Computed values

According to r2SCAN+U, Na2PbNiO4 [P2/m, #10] has a nearest neighbours (Ni–O) of 2.12 Å, a nearest neighbours (Pb–O) of 2.13 Å and a nearest neighbours (Na–O) of 2.38 Å. At the r2SCAN+rVV10 level, AlHI [P-1] shows an electron mass within layers of 0.53 m_e, an electron density of states mass of 0.76 m_e, an effective density of conduction states at 300 K of 1.7e+19 per cm³, a distance to the next conduction band of 0.35 eV, a hole mass of 0.79 m_e and a hole mass within layers of 0.72 m_e.